Computed values

TiMo4 in R-3m, (0001) surface, 18.1 Å film by PBEsol → density of states within about 0.2 eV of the Fermi level 0.652 states/eV per atom
TaRuRhGa in I-4m2, (100) slab, 10.3 Å film by PBEsol → density of states within about 0.2 eV of the Fermi level 0.682 states/eV per atom